compound; case; method; remark; result
wurtzite BeO; B incorporated on the Be sublattice, charge -1, B relaxed off the site, no free-carrier scattering, 1e20 defects/cm³, 300 K, relaxation-time approximation; HSE06 (partly with r²SCAN force constants) + T-matrix and Boltzmann transport; "the same calculation in r2SCAN missed its lab check on dopants that give free carriers; the defect's scattering is probably a little low"; "phonon frequency (below which 50% of the heat is carried) 8.7 THz; phonon mean free path (below which 50% of the heat is carried) 33 nm"
the gas-phase reaction AlH2(CF3) → AlH + CHF3; -; r²SCAN-D4//PBE0-D3(BJ); not checked against measurements; reaction enthalpy at 298 K 112.1 kJ/mol
low-density amorphous structure of InGaZnO4 at 4.75 grams per cubic centimetre; "In atom (bonded to 4 O; to 5 O without the defect; 2.44 Å from the defect) at an O vacancy holding two H (charge 0; as two H on metals; the missing O was bonded to 2 In and 1 Ga; nearest metals Ga at 1.7 Å, In at 2.0 Å, In at 2.4 Å, Ga at 3.3 Å and Zn at 3.8 Å)"; r2SCAN meta-GGA; "such values missed their lab check, which had only other elements; a learned potential made the glass"; "quadrupole coupling C_Q of ¹¹⁵In -408 MHz; field-gradient asymmetry η 0.80"
gaseous NbI3⁻; quartet, anion of: niobium triiodide; ωB97X-D3(BJ); -; zero-point energy 0.046 eV